Simulation summary

zinc-blende InSb (space group F-43m), +2.4% uniaxial strain along [110] by PET-MAD-S 1.6 (machine-learned potential) → lowest ω<sub>opt</sub>(Γ) (< 0 if imaginary) 170.6 cm⁻¹
LaNi4Cu (space group F-43m) by HISS → theoretical band gap E<sub>g</sub> 0.00 eV [observed: LaNi4Cu (Haucke compound, P6/mmm): band gap 0 eV (a metal, no gap)]
Ta<sub>3</sub>VCN<sub>3</sub> (space group P3m1, #156) by DFT-HSE06 → theoretical band gap E<sub>g</sub> 0.00 eV
MoSc<sub>2</sub>B<sub>6</sub> (space group P6/mmm, #191) by DFT-HSE06 → theoretical band gap E<sub>g</sub> 0.00 eV
A15 AuZr<sub>3</sub> by rSCAN → theoretical band gap E<sub>g</sub> 0.00 eV [observed: band gap 0 eV (a metal, no gap)]
o-hafnium oxide (space group Pca2<sub>1</sub>, #29), +1% strain applied along the [100] axis by DFT-r2SCAN → energy relative to the unstrained structure 1.103 meV per atom, uniaxial normal stress (compression negative) 3.138 GPa
RbK2ReO4 (space group I-4), +0.8% biaxial strain in the (001) plane by DFT-r2SCAN → energy relative to the unstrained structure 0.567 meV per atom, mean in-plane stress σ<sub>∥</sub> (positive = tensile) 0.582 GPa
silver oxide (space group Pnma, #62) by DFT-HSE06 → theoretical band gap E<sub>g</sub> 0.00 eV [observed: Ag2O (Pn-3m): band gap 1.2 eV (approximate value)]
BiScSb<sub>2</sub>Se<sub>2</sub>Te<sub>4</sub> (space group Pm, #6), (010)-plane biaxial strain: +1.5%, cell clamped out of plane by rVV10 (remark: without LO-TO splitting) → top zone-centre optical mode 208 cm⁻¹
ZrSrP<sub>2</sub>O<sub>8</sub> (space group C2/m, #12) by DFT-r2SCAN (remark: doubtful: two programs disagree under PBEsol) → direction-averaged hole mass m<sub>h</sub> (harmonic mean) 5.391 m0
Cu<sub>2</sub>PbO<sub>3</sub> (space group Cmmm, #65), keeping the BaCu<sub>2</sub>O<sub>3</sub> lattice by DFT-r2SCAN (remark: doubtful: a control may not isolate what it is meant to, or may not be quite as described; without LO-TO splitting) → top zone-centre optical mode 600 cm⁻¹
ScCoC2 (space group Amm2) by N12 → theoretical band gap E<sub>g</sub> 0.00 eV